Simulation summary

Li2CeN2 (P-3m1), (10-11) surface, 10.7 Å film by HSE06 → ionization potential 3.8 eV
Sc<sub>3</sub>Ir<sub>2</sub>CoSn<sub>3</sub> (P-62m) by HSE03 → density of states within about 0.4 eV of the Fermi level 0.281 states/eV per atom, spin polarisation near the Fermi level -17.66 %, largest spin moment on one atom 1.191 μB
MgHfPd<sub>2</sub> (P6<sub>3</sub>/mmc) by HSE06 → density of states within about 0.4 eV of the Fermi level 0.492 states/eV per atom
La<sub>2</sub>CuZn<sub>4</sub>Al<sub>3</sub> (P-4m2) by HSE12 → density of states within about 0.4 eV of the Fermi level 0.367 states/eV per atom
Ni3Au (I4/mmm), Li substituting for Ni (site 1 of 2), 6.67% Li by PBEsol → lattice constant a 3.635 Å, lattice constant c 7.310 Å, mean distance from the doped site to its 12 nearest neighbours 2.591 Å, change in volume per atom 0.071 %
UCd<sub>2</sub>O<sub>5</sub> (C2/c) by DSH → calculated widest gap near the Fermi level 5.196 eV, calculated gap between filled and empty levels 5.196 eV
Pb<sub>8</sub>SSe<sub>3</sub>Te<sub>4</sub> (R-3m), Sb-for-Se substitution (SbSe), sublattice concentration 1/6 by r2SCAN (remark: doubtful) → substitution energy 1.9 eV
Li<sub>3</sub>RhH<sub>4</sub> (Cmcm), neutral H vacancy (VH) (site 2 of 2), supercell of 48 atoms by PBEsol (remark: doubtful: the result may have an error that comes from the set-up or the analysis) → largest spin moment on one atom 0.168 μB
Ag2SiS3 (Cmc21), (100) surface, 5.7 Å film by r2SCAN → electron affinity 3.3 eV
Sn<sub>4</sub>Si<sub>2</sub>Ge<sub>5</sub>N (P1), intermediate pair by HSE06 → density of states within about 0.4 eV of the Fermi level 0.170 states/eV per atom
CuGaSnSe<sub>4</sub> (I-4), Zn-for-Ga substitution (ZnGa), sublattice concentration 1/5 by r2SCAN → lattice constant a 5.606 Å, lattice constant c 11.18 Å, mean distance from the doped site to its 4 nearest neighbours 2.454 Å, change in volume per atom -0.274 %
Ti8Co5Ir3 (I4/mmm) by PET-OMat-S (machine-learned potential) (remark: doubtful: the cell and its end members may not have kept one structure) → energy of mixing from TiIr and TiCo in the P4/mmm structure -9.336 meV/atom
CoAgCu<sub>2</sub> (R3m), (11-20) facet, 6.5 Å thick layer by HSE06 → work function 4.1 eV
Ag<sub>2</sub>CdP<sub>2</sub>S<sub>6</sub>, neutral P-on-Ag antisite defect (PAg) in a sheet, supercell of 33 atoms by PBEsol (remark: doubtful) → electron affinity 4.1 eV
Cd<sub>2</sub>Mg<sub>3</sub>ZnO<sub>6</sub> (Cm) by evGW@r2SCAN → calculated band gap 3.3 eV
BaSrCu<sub>2</sub>Ge<sub>6</sub> (Amm2) by r2SCAN → density of states within about 0.4 eV of the Fermi level 0.227 states/eV per atom, shear modulus (Hill average) 37.80 GPa, Young's modulus (Hill average) 95.85 GPa, energy of mixing from SrCuGe3 and BaCuGe3 in the I4mm structure 2.634 meV/atom, Poisson's ratio (Hill average) 0.268, longitudinal speed of sound in a polycrystal 4.330 km/s